- non-crystalline Ga2O3, Ga atom (neighbours O at 1.80, 1.80, 1.87 and 1.88 Å; nearest metal Ga at 2.86 Å; 2.11 Å from the defect) at an O vacancy (charge +1; the missing O was bonded to 3 Ga; nearest metals Ga at 1.8 Å, Ga at 2.1 Å, Ga at 3.0 Å, Ga at 3.2 Å and Ga at 3.3 Å): LAK on r2SCAN geometries (remark: not checked against measurements; a learned potential made the glass; the isotropic part lacks core polarization; this form is never the stable one in HSE06) a_iso for ⁶⁹Ga -6.9 MHz, smallest-magnitude principal value of the ⁶⁹Ga hyperfine tensor 3.5 MHz, principal ⁶⁹Ga HFCC (middle in magnitude) -11.0 MHz, largest-magnitude principal value of the ⁶⁹Ga hyperfine tensor -13.1 MHz
- InGaZnO4 in a low-density amorphous state at 5.24 g/cm³, Ga atom (neighbours O at 1.87, 1.96, 2.13 and 2.21 Å; nearest metal Zn at 3.02 Å; 1.76 Å from the defect) with the most spin in its sphere at an O vacancy (charge +1; the missing O was bonded to 2 Ga and 1 Zn; nearest metals Ga at 1.8 Å, Zn at 2.1 Å, Ga at 2.5 Å, In at 3.4 Å and In at 3.7 Å): r2SCAN meta-GGA (remark: not checked against measurements; a learned potential made the glass; this method's Ga and In couplings were 30 to 70% too small in two measured radicals; the isotropic part lacks core polarization; this form is never the stable one in HSE06) a_iso for ⁶⁹Ga 3341 MHz, smallest-magnitude principal value of the ⁶⁹Ga hyperfine tensor 3274 MHz, principal ⁶⁹Ga HFCC (middle in magnitude) 3278 MHz, largest-magnitude principal value of the ⁶⁹Ga hyperfine tensor 3469 MHz
- In-Ga-O in the amorphous phase (In:Ga at. ratio 1:5), Ga atom (neighbours O at 1.81, 1.86, 1.87 and 1.89 Å; nearest metal In at 2.92 Å; 3.98 Å from the defect) at an O vacancy (charge +1; the missing O was bonded to 1 In and 2 Ga; nearest metals Ga at 1.9 Å, In at 2.2 Å, Ga at 2.4 Å, Ga at 3.4 Å and Ga at 3.7 Å): LAK on r2SCAN geometries (remark: not checked against measurements; a learned potential made the glass; the isotropic part lacks core polarization; this form is never the stable one in HSE06) a_iso for ⁶⁹Ga 63.2 MHz, smallest-magnitude principal value of the ⁶⁹Ga hyperfine tensor 60.3 MHz, principal ⁶⁹Ga HFCC (middle in magnitude) 61.1 MHz, largest-magnitude principal value of the ⁶⁹Ga hyperfine tensor 68.1 MHz
- a-In–Ga–Zn–O with cation ratio In:Ga:Zn = 1:3:2, Ga atom (neighbours O at 1.80, 1.82 and 1.83 Å; H at 1.74 Å; nearest metal Ga at 3.05 Å; 1.74 Å from the defect) at an O vacancy holding one H (charge 0; as H on metal; the missing O was bonded to 3 Ga; nearest metals Ga at 1.9 Å, Ga at 1.9 Å, Ga at 2.0 Å, Ga at 3.3 Å and Ga at 3.3 Å): HSE06 on r2SCAN geometries (remark: not checked against measurements; a learned potential made the glass; it may ionize in a larger cell; this method's Ga and In couplings were 30 to 70% too small in two measured radicals; the isotropic part lacks core polarization; this form is never the stable one in HSE06) a_iso for ⁶⁹Ga 176 MHz, smallest-magnitude principal value of the ⁶⁹Ga hyperfine tensor 164 MHz, principal ⁶⁹Ga HFCC (middle in magnitude) 166 MHz, largest-magnitude principal value of the ⁶⁹Ga hyperfine tensor 197 MHz
- amorphous Ga-Zn oxide (Ga:Zn = 1:1), metal with the most spin at an O vacancy holding one H (charge 0; with one electron trapped on metals): r2SCAN meta-GGA (remark: not checked against measurements; a learned potential made the glass; this method's Ga and In couplings were 30 to 70% too small in two measured radicals; the isotropic part lacks core polarization; such forms are almost never the stable ones; some sites may ionize in a larger cell) isotropic ⁶⁹Ga hyperfine coupling (mean over 16 sites where that is Ga) 2036 MHz, isotropic ⁶⁹Ga hyperfine coupling (lowest of 16 sites where that is Ga) 636 MHz, isotropic ⁶⁹Ga hyperfine coupling (highest of 16 sites where that is Ga) 3629 MHz, scatter (1σ) of the isotropic ⁶⁹Ga hyperfine coupling (over 16 sites where that is Ga) 867 MHz
- Ga-Zn-O in the amorphous phase (Ga:Zn at. ratio 2:1), Ga atom (neighbours O at 1.84, 1.85, 1.88 and 1.90 Å; nearest metal Ga at 3.19 Å; 4.5 Å from the defect) at an O vacancy (charge +1; the missing O was bonded to 2 Ga and 1 Zn; nearest metals Ga at 1.5 Å, Zn at 2.3 Å, Ga at 2.4 Å, Ga at 3.0 Å and Ga at 3.1 Å): HSE06 on r2SCAN geometries (remark: not checked against measurements; a learned potential made the glass; this method's Ga and In couplings were 30 to 70% too small in two measured radicals; the isotropic part lacks core polarization; this form is never the stable one in HSE06) a_iso for ⁶⁹Ga 57.9 MHz, smallest-magnitude principal value of the ⁶⁹Ga hyperfine tensor 55.0 MHz, principal ⁶⁹Ga HFCC (middle in magnitude) 55.3 MHz, largest-magnitude principal value of the ⁶⁹Ga hyperfine tensor 63.5 MHz
- a-In–Ga–Zn–O with cation ratio In:Ga:Zn = 1:2:1, Ga atom (neighbours O at 1.83, 1.83, 1.84 and 1.86 Å; nearest metal Zn at 3.09 Å; 4.48 Å from the defect) at an O vacancy (charge +1; the missing O was bonded to 3 Ga; nearest metals Ga at 1.8 Å, Ga at 1.8 Å, Ga at 2.4 Å, Ga at 3.3 Å and Zn at 3.4 Å): LAK on r2SCAN geometries (remark: not checked against measurements; a learned potential made the glass; the isotropic part lacks core polarization; this form is never the stable one in HSE06) a_iso for ⁶⁹Ga 22.0 MHz, smallest-magnitude principal value of the ⁶⁹Ga hyperfine tensor 20.4 MHz, principal ⁶⁹Ga HFCC (middle in magnitude) 20.5 MHz, largest-magnitude principal value of the ⁶⁹Ga hyperfine tensor 25.0 MHz
- Ga-Zn-O in the amorphous phase (Ga:Zn at. ratio 5:1), Ga atom (neighbours O at 1.81, 1.86, 1.87 and 1.89 Å; nearest metal Ga at 3.09 Å; 5.15 Å from the defect) at an O vacancy holding one H (charge 0; as H on metal; the missing O was bonded to 2 Ga and 1 Zn; nearest metals Ga at 1.6 Å, Ga at 1.8 Å, Zn at 2.2 Å, Ga at 2.9 Å and Ga at 3.1 Å): r2SCAN meta-GGA (remark: not checked against measurements; a learned potential made the glass; it may ionize in a larger cell; this method's Ga and In couplings were 30 to 70% too small in two measured radicals; the isotropic part lacks core polarization; this form is never the stable one in HSE06) a_iso for ⁶⁹Ga 180 MHz, smallest-magnitude principal value of the ⁶⁹Ga hyperfine tensor 177 MHz, principal ⁶⁹Ga HFCC (middle in magnitude) 178 MHz, largest-magnitude principal value of the ⁶⁹Ga hyperfine tensor 184 MHz